With HISS, we obtain for Pd4W3V5 (space group Imm2) (remark: doubtful: it includes the strain energy of another functional's geometry) an energy per atom referenced to the I4mm-ordered phase with 50% unlike pairs of -79.45 meV/atom.